DFT results

Compound & Space group & Method & Remark & Formation energy [eV/atom] \\
\hline
Zr$_{2}$Ge & P$\bar{6}$2m & OFR2 & doubtful: it includes the strain energy of another functional's geometry & -0.8 \\
YRh2PdGa4 & R-3m & DFT (PBEsol) & - & -0.7 \\
Ag$_{4}$LaMg$_{8}$ & I4/mmm & MS-B86bl & doubtful: it includes the strain energy of another functional's geometry & -0.2 \\
AlAgSSe & Cc & r2SCAN meta-GGA & - & -0.8 \\